| Crystal | Case | Functional | Shortest Sb-S distance [Å] | S-Sb-S angle [degrees] |
|---|---|---|---|---|
| gaseous SbS2⁺ | singlet, rearranged, cation of: antimony disulfide | ωB97X-D3(BJ) | 2.289 | 56 |